Computed values

NaGeSbO5 (C2/c)
functional: r²SCAN
density: 5.00 g/cm^3
decomposition energy ΔEd (compound minus competing phases): -18 meV/atom
cohesive energy (E_coh): 4.53 eV atom⁻¹

AgAsFe2O6 (C2)
functional: GGA-PBE
density: 3.93 g/cm^3
decomposition energy ΔEd (compound minus competing phases): 36 meV/atom
cohesive energy (E_coh): 4.45 eV atom⁻¹

Ca2CdZn3 (R-3m)
functional: r²SCAN
density: 5.12 g/cm^3
decomposition energy ΔEd (compound minus competing phases): 58 meV/atom
Fermi-level density of states: 0.49 per eV per atom

AsBe2Ni2 (P-3m1)
functional: GGA-PBE
density: 6.13 g/cm^3
cohesive energy (E_coh): 3.93 eV atom⁻¹
Fermi-level density of states: 0.48 per eV per atom

Cs3ITe (Pnma)
functional: GGA-PBE
density: 3.65 g/cm^3
decomposition energy ΔEd (compound minus competing phases): 46 meV/atom
cohesive energy (E_coh): 2.38 eV atom⁻¹

senarmontite (O3Sb2)
functional: r²SCAN+D4
density: 5.59 g/cm^3
decomposition energy ΔEd (compound minus competing phases): -37 meV/atom
observed: density 5.58 g/cm³ (senarmontite)

Na3Mn2Sn2 (P6/mmm)
functional: r²SCAN
density: 2.48 g/cm^3
decomposition energy ΔEd (compound minus competing phases): 506 meV/atom
cohesive energy (E_coh): 1.99 eV atom⁻¹
Fermi-level density of states: 0.28 per eV per atom

Al9Hf4Ni2Sc4 (P-6m2)
functional: r²SCAN
density: 6.26 g/cm^3
decomposition energy ΔEd (compound minus competing phases): 14 meV/atom
cohesive energy (E_coh): 4.92 eV atom⁻¹
Fermi-level density of states: 0.54 per eV per atom

L10 NiPt (P4/mmm)
functional: r²SCAN
density: 16.06 g/cm^3
cohesive energy (E_coh): 5.30 eV atom⁻¹
Fermi-level density of states: 1.01 per eV per atom

At6Cs2Te (Fm-3m)
functional: r²SCAN
density: 6.10 g/cm^3
decomposition energy ΔEd (compound minus competing phases): -36 meV/atom

LaNi2Si2 (I4/mmm)
functional: r²SCAN
density: 6.37 g/cm^3
decomposition energy ΔEd (compound minus competing phases): -18 meV/atom
cohesive energy (E_coh): 5.29 eV atom⁻¹
Fermi-level density of states: 0.71 per eV per atom

V2Ga5 (P4/mbm)
functional: GGA-PBE
density: 6.91 g/cm^3
decomposition energy ΔEd (compound minus competing phases): -38 meV/atom
cohesive energy (E_coh): 3.64 eV atom⁻¹
Fermi-level density of states: 0.57 per eV per atom

BCsH4O4 (I-4)
functional: GGA-PBE
density: 2.68 g/cm^3
cohesive energy (E_coh): 4.35 eV atom⁻¹

distorted infinite-layer CaFeO2
functional: r²SCAN+U
density: 4.15 g/cm^3
decomposition energy ΔEd (compound minus competing phases): 34 meV/atom

Be4SiN4 (P-4m2)
functional: r²SCAN
density: 2.97 g/cm^3
cohesive energy (E_coh): 5.55 eV atom⁻¹

O6SrTh2 (P63/mmc)
functional: r²SCAN
density: 7.93 g/cm^3
cohesive energy (E_coh): 6.81 eV atom⁻¹